Simulation summary

[r²SCAN+rVV10] hexagonal WTaTe4 (space group No. 187): D(E) averaged from about 0.2 eV below to about 0.2 eV above E_F = 0.480 states/eV per atom
[LAK] monoclinic Pt3ZrSi3Ge (space group No. 6), +2% (001) biaxial strain: D(E) averaged from about 0.2 eV below to about 0.2 eV above E_F = 0.348 states/eV per atom